Calculated properties

Pt4Mg3Al in I4/mmm, tetragonal was studied in DFT-PBEsol, where its E_form equals -0.90 eV atom⁻¹.
Within DFT-r2SCAN, Mg2GaO4 in I4/mmm, tetragonal (same cell size and shape as Mg2AlO4) is found to have a DOS within ~0.2 eV of EF of 0.677 states/eV per atom.
Within DFT-PBEsol, Hg3Be5S7Se in P3m1, trigonal ((10-10)-plane biaxial strain: +0.8%) is found to have a strain energy Es of 1.060 meV atom⁻¹ and a half-trace of the in-plane stress tensor (compression negative) of 1.215 GPa.
Within PET-OMAD-S (machine-learned potential), CoNiV4Se8 in P-1 (at 5 GPa) is found to have a cell volume per atom of 15.5 Å^3/atom.